Computed values

At the HSE06 with spin–orbit coupling level, free carriers (electrons) in β-Hg(IO3)2 shows a highest power factor over relaxation time (300 K) of 6.9 ×10¹⁰ W/(m K² s), a highest power factor over relaxation time (600 K) of 15 ×10¹⁰ W/(m K² s) and a highest power factor over relaxation time (900 K) of 20 ×10¹⁰ W/(m K² s).

According to r2SCAN with spin–orbit coupling, positive charge carriers (holes) in monoclinic Sc2OSe2 in C2/m, No. 12 has a highest power factor over relaxation time (with a coefficient of at least 100 microvolt per K, 300 K) of 4.2 ×10¹⁰ W/(m K² s).

At the HSE06 with spin–orbit coupling level, free carriers (electrons) in tetragonal Ca2Al(SO4)2ClF2·4H2O in I4/m, No. 87 shows a highest power factor over relaxation time (300 K) of 3.0 ×10¹⁰ W/(m K² s), a highest power factor over relaxation time (600 K) of 8.3 ×10¹⁰ W/(m K² s) and a highest power factor over relaxation time (900 K) of 15 ×10¹⁰ W/(m K² s).

At the r2SCAN with spin–orbit coupling level, free carriers (electrons) in rhombohedral HgCdTeS in R3m, No. 160 (remark: The undoped crystal's own electrons and holes change the coefficient by 10 μV/K or more up to 10¹⁹ per cm³ at 300 K, up to 10¹⁹ at 600 K and up to 10¹⁹ at 900 K, and the second set's often at heavier doping and lower temperature too. Those values hang on the gap, and on giving electrons and holes the same relaxation time. r2SCAN can close a real gap. HSE06 gives these bands a gap of 0.04 eV) shows a highest power factor over relaxation time (300 K) of 1.8 ×10¹⁰ W/(m K² s), a highest power factor over relaxation time (600 K) of 4.0 ×10¹⁰ W/(m K² s) and a highest power factor over relaxation time (900 K) of 7.1 ×10¹⁰ W/(m K² s).